Simulation summary

When an In atom (bonded to 6 O at 2.06 to 2.34 Å) in InGaZnO4 (amorphous) (defect-free quenched configuration #4) is calculated with r2SCAN with semicore states (remark: such values missed their lab check, which had only other elements; a learned potential made the glass), the ¹¹⁵In NMR quadrupolar coupling parameter C_Q is -290 MHz.